HSE06 gives the orthorhombic BaYAgSe3(130) surface (Cmcm, orthorhombic) (terminated by Ag over BaSe, from the bulk band edges) an ionization energy of 4.61 eV. r²SCAN+rVV10 predicts that the monoclinic AgZnGaTe3(010) surface (Cm, monoclinic) (terminated by AgZnGaTe3 over AgZnGaTe3, from the bulk band edges) has an ionization energy of 4.85 eV. r²SCAN+U gives the rhombohedral Mn3WO6(11-20) surface (R-3, rhombohedral) (terminated by a half layer of Mn over 2 O, from the bulk band edges) an ionization energy of 4.26 eV. HSE06 gives the trigonal Zr2N2S(10-10) surface (P-3m1, trigonal) (terminated by a half layer of S over ZrN, from the bulk band edges) an ionization energy of 6.07 eV. HSE06 predicts that the δ-GeS2(101) surface (I41/acd, tetragonal) (terminated by S over S and Ge, from the bulk band edges) has an ionization energy of 7.07 eV. r²SCAN+rVV10 gives the (11-1) surface of Cd2Zn2Te3Se (C2) (ending in Se over CdZn, from the bulk band edges) an ionization energy of 5.50 eV. r²SCAN+U gives the triclinic La5MnOs3O16(010) surface (P-1, triclinic) (terminated by O over O, O, La, LaOs, La, O, O, 2 O, O, 2 O and Os, from the bulk band edges) an ionization energy of 4.13 eV. HSE06 gives the (110) surface of Sr2Ge3O8 (C2/m) (ending in O over O and SrGe, from the bulk band edges) an ionization energy of 7.29 eV. r²SCAN predicts that the monoclinic Y7ScO12(110) surface (C2/c, monoclinic) (terminated by Y over Y2O3, from the bulk band edges) has an ionization energy of 4.90 eV. r²SCAN predicts that the tetragonal RuIn3(001) surface (P42/mnm, tetragonal) (terminated by RuIn over In, from the bulk band edges) has an ionization energy of 4.46 eV. r²SCAN+rVV10 predicts that the monoclinic Bi3ScSe6(100) surface (P21/m, monoclinic) (terminated by BiSe over Se, from the bulk band edges) has an ionization energy of 4.71 eV. HSE06 predicts that the monoclinic Ge2SiO6(100) surface (C2/c, monoclinic) (terminated by a half layer of Ge2O2 over 2 O, from the bulk band edges) has an ionization energy of 8.86 eV. r²SCAN+rVV10 predicts that the orthorhombic InSbS3(102) surface (Pnma, orthorhombic) (terminated by S over InSbS, from the bulk band edges) has an ionization energy of 6.27 eV. HSE06 predicts that the rhombohedral Bi3ScS6(14-50) surface (R-3, rhombohedral) (terminated by 3 S over Bi2S, from the bulk band edges) has an ionization energy of 5.93 eV. r²SCAN gives the tetragonal Mg2RuO4(110) surface (P4122, tetragonal) (terminated by a half layer of Mg over Mg2Ru2O6, from the bulk band edges) an ionization energy of 4.39 eV. HSE06 predicts that the (010) surface of Sr3Se2S (Immm) (ending in Sr3Se2S over Sr3Se2S, from the bulk band edges) has an ionization energy of 5.05 eV. HSE06 gives the chalcopyrite-ordered InGaAs2(101) surface (terminated by a half layer of As over Ga, from the bulk band edges) an ionization energy of 4.90 eV. HSE06 predicts that the (010) surface of monoclinic BaVO2(PO4) (P21/c, monoclinic) (terminated by O over Ba, from the bulk band edges) has an ionization energy of 7.61 eV. r²SCAN+U predicts that the monoclinic V(PO4)F(11-1) surface (C2/c, monoclinic) (terminated by a half layer of O over P, a half layer of O and 2 O, from the bulk band edges) has an ionization energy of 9.67 eV. HSE06 gives the monoclinic TaVO4(001) surface (P21/c, monoclinic) (terminated by 2 O over TaV, from the bulk band edges) an ionization energy of 6.35 eV. HSE06 predicts that the wurtzite MgSe(21-30) surface (P63mc, hexagonal) (terminated by MgSe over MgSe, from the bulk band edges) has an ionization energy of 6.89 eV. r²SCAN+U gives the tetragonal Ba3CrO5(100) surface (I4/mcm, tetragonal) (terminated by Ba over 2 O, from the bulk band edges) (remark: The ionisation energy lies outside the usual range, so it may be wrong) an ionization energy of 1.41 eV. r²SCAN+rVV10 predicts that the tetragonal ZnIn2Te4(001) surface (I-4, tetragonal) (terminated by a half layer of In over 2 Te, from the bulk band edges) has an ionization energy of 5.08 eV. Measurements on SiC (cubic, F-43m) find an ionisation energy of 7 eV (photoemission threshold). HSE06 predicts that the 57R-SiC(01-12) surface (terminated by C (out of Si4C4) over SiC (out of Si3C3), a half layer of Si4C4, a half layer of Si4C4, Si4C4, Si3C3 (out of Si4C4) and Si3C3, from the bulk band edges) has an ionization energy of 6.28 eV. r²SCAN predicts that the orthorhombic La2SnO5(100) surface (Pnma, orthorhombic) (terminated by 2 O over LaSnO, from the bulk band edges) has an ionization energy of 5.26 eV. r²SCAN predicts that the orthorhombic MgNb2S4(100) surface (Pnnm, orthorhombic) (terminated by a half layer of MgNb2 over 2 S, 2 S, MgNb2 and 2 S, from the bulk band edges) has an ionization energy of 4.07 eV. HSE06 gives the (100) surface of NaY(BH4)4 (C2221) (ending in half a plane of H over 2 H (out of B2H2), 2 B (out of B2H2), 2 H, half a plane of H and 2 H, from the bulk band edges) an ionization energy of 9.95 eV. HSE06 predicts that the tetragonal Ba2YCu3O6(103) surface (terminated by O over O and O, from the bulk band edges) has an ionization energy of 5.35 eV. r²SCAN+U predicts that the (100) surface of CrCl2 (Pnnm) (ending in Cl over Cr, from the bulk band edges) has an ionization energy of 6.42 eV. r²SCAN predicts that the rhombohedral K2Sn(NH2)6(11-20) surface (R-3, rhombohedral) (terminated by H over H, H, N, H, H, 2 N and H, from the bulk band edges) has an ionization energy of 4.78 eV. HSE06 predicts that the (01-12) surface of Cu4SnP10 (R3m) (ending in half a plane of CuP2 over Sn, from the bulk band edges) has an ionization energy of 5.39 eV. r²SCAN gives the (101) surface of La3Gd5O12 (I212121) (ending in GdO over O and Gd2O2, from the bulk band edges) an ionization energy of 4.81 eV.